DFT results

Co6MgP4(0001) surface (space group P-6m2), terminated by MgCo3P over Co3P3 by r2SCAN => work function 4.35 eV
Cu2MgSiSeS3 (space group Cm), Al on Mg's site by HSE06 => transition level above valence band (+1/0) 2.21 eV, transition level below conduction band (+1/0) 0.47 eV, transition level above valence band (0/-1) 2.44 eV, transition level below conduction band (0/-1) 0.25 eV
InGa2Sb3 (space group Cc), self-trapped electron by r²SCAN+rVV10 (remark: no self-trapped carrier was found) => trapping energy 0.00 eV
BaN2Si (space group Cmce), O replacing N (ON), 8f (0, 0.1, 0.42) by r²SCAN with HSE06 band edges => transition level above valence band (+1/-1) 3.18 eV, transition level below conduction band (+1/-1) 0.94 eV
chalcopyrite As2MgSi, Nd replacing Mg (NdMg) by r²SCAN with HSE06 band edges (remark: 4f levels left out) => transition level above valence band (+1/0) 1.69 eV, transition level below conduction band (+1/0) 0.12 eV
BiO2 (space group C2/c), F on O's site, site 8f at 0.18 0.44 0.66, in equilibrium with the phases into which the crystal would decompose by r²SCAN with HSE06 band edges (remark: further charges may be stable) => formation energy with Fermi level at valence band top (charge +1) -1.16 eV, formation energy with Fermi level at valence band top (charge -1) 3.04 eV
ordered zinc-blende Si0.5Ge0.5, C hopping between interstitial positions, net charge 0 by r2SCAN => migration barrier (in all three dimensions) 0.87 eV
Br4NaNbO (space group C2) by r²SCAN+rVV10 => layer thickness between outermost nuclei 3.91 Å, layer spacing in the crystal 6.36 Å, shortest contact between layers 3.79 Å
ordered Mg0.2Cd0.8O (space group I-4), neutral Mg vacancy defect (VMg), Mg-rich by r2SCAN => formation energy 9.31 eV
tetragonal LaOF (space group P4/nmm), (100) surface, ending in half a plane of LaOF over LaOF, from the bulk band edges by HSE06 => ionization potential 5.96 eV
P3Ru(010) surface (space group P-1), terminated by P over P and Ru and, on the other side, terminated by P over RuP by r2SCAN => mean surface energy 1.74 J/m², mean tensile surface stress averaged over directions 0.3 N/m
As4Sc5Te(001) surface (space group Immm), terminated by half a layer of ScTe over As by r2SCAN => tensile surface stress averaged over directions 1.4 N/m